{"compound": "Mn6C2O", "space_group": "Cmmm", "method": "PBEsol", "total magnetic moment per atom [μB per atom]": 1.35}
{"compound": "MnAgCuAl", "space_group": "F-43m", "system": "-1% isotropic strain within the (001) plane", "method": "PBEsol", "total magnetic moment per atom [μB per atom]": 0.90}
{"compound": "Ni3CoSn3", "space_group": "Cm", "method": "r2SCAN", "total magnetic moment per atom [μB per atom]": 0.26}
{"compound": "MnPtPdSn", "space_group": "F-43m", "system": "under 4 GPa", "method": "r2SCAN", "total magnetic moment per atom [μB per atom]": 1.06}
{"compound": "FePdS2", "space_group": "P-6m2", "method": "HSE06", "total magnetic moment per atom [μB per atom]": 0.74}
{"compound": "UFeAs2", "space_group": "P4/nmm", "system": "[100] axis strained uniaxially by +1%", "method": "r2SCAN", "total magnetic moment per atom [μB per atom]": 0.42}
{"compound": "LiVC2O6", "space_group": "R-3", "method": "rMS-RPBEl", "total magnetic moment per atom [μB per atom]": 0.20}
{"compound": "ScIrCoGe", "space_group": "F-43m", "system": "under 15 GPa", "method": "r2SCAN", "remark": "doubtful: a reported test of magnetic order or of stability may not show what is said of it", "total magnetic moment per atom [μB per atom]": 0.25}
{"compound": "MnAu5", "space_group": "Amm2", "method": "PBEsol", "total magnetic moment per atom [μB per atom]": 0.00}
{"compound": "AlB2-type manganese diboride", "system": "strained +1.12% in shear between [1-100] and [0001]", "method": "HSE06", "total magnetic moment per atom [μB per atom]": 0.00, "experimental value": "unstrained MnB2 (P6/mmm): saturation moment per atom 0.19 μB (per Mn atom, corrected for Mn3B4 impurity)"}
{"compound": "Co6PtNi5", "space_group": "Immm", "method": "PBEsol", "total magnetic moment per atom [μB per atom]": 1.15}
{"compound": "MnFe3Co2Ni2", "space_group": "Amm2", "system": "at 5 GPa", "method": "PBEsol", "remark": "doubtful", "total magnetic moment per atom [μB per atom]": 1.07}
{"compound": "MoCo5Pt6", "space_group": "Immm", "system": "at 6 GPa", "method": "MS-B86bl", "total magnetic moment per atom [μB per atom]": 0.82}
{"compound": "Ti2WMoCo8", "space_group": "P3m1", "system": "+3.6% shear strain between [0001] and [1-100]", "method": "r2SCAN", "remark": "doubtful", "total magnetic moment per atom [μB per atom]": 0.96}
{"compound": "CrFe2Ni9", "space_group": "P4/mmm", "method": "PBEsol", "total magnetic moment per atom [μB per atom]": 0.96}
{"compound": "RuI3", "space_group": "C2/m", "method": "r2SCAN", "total magnetic moment per atom [μB per atom]": 0.25}
{"compound": "WCo8", "space_group": "I4/mmm", "method": "PBEsol", "total magnetic moment per atom [μB per atom]": 0.99}
{"compound": "Eu2MnH6", "space_group": "P-3m1", "system": "lattice parameters set to Eu2MgH6 values", "method": "PBEsol", "total magnetic moment per atom [μB per atom]": 1.63}
{"compound": "Co2Cu7", "space_group": "P-31m", "method": "mBEEF", "total magnetic moment per atom [μB per atom]": 0.39}
{"compound": "TlAgMnSnI6", "space_group": "R3", "method": "DSH", "total magnetic moment per atom [μB per atom]": 0.50}
{"compound": "Rb2MnBr4", "space_group": "Fmmm", "system": "[001] axis strained uniaxially by -2%", "method": "HSE06", "total magnetic moment per atom [μB per atom]": 0.00}
{"compound": "Co2NiIn3", "space_group": "P4/mmm", "method": "PBEsol", "total magnetic moment per atom [μB per atom]": 0.19}
{"compound": "BaNi4O8", "space_group": "R-3m", "method": "r²SCAN-L", "total magnetic moment per atom [μB per atom]": 0.15}
{"compound": "FeCo2Pd", "space_group": "P4/mmm", "system": "lattice parameters set to FeCo2Ni values", "method": "PBEsol", "total magnetic moment per atom [μB per atom]": 1.48}